Simulation summary

Q: What does r2SCAN+rVV10 give for a surface Ir atom (bonded to 9 Ir, and to F of the adsorbate; level with the adsorbate-free surface's top heavy atom) beside reacted SF4 (split into F3S (on Ir) and F (on Ir)) on bare Ir(111) (coverage 0.98 per nm²) (remark: other products may be lower)?
A: The shortest Ir–Ir bond is 2.68 Å, the d_max(Ir–Ir) is 2.74 Å and the iridium–fluorine bond distance to the adsorbate is 1.94 Å.